Crystal  Space group  Case  Method  Remark  Result
MnFe3  Cmmm  -  GGA-PBE  doubtful  formation enthalpy 0.12 eV per atom
zirconium disulfide (ZrS2)  -  two-dimensional structure, -1.5% biaxial strain in its plane  SevenNet-l3i5 (machine-learned potential)  -  elastic strain energy 4.960 meV/atom; average in-plane stress (tensile positive) -1.387 N/m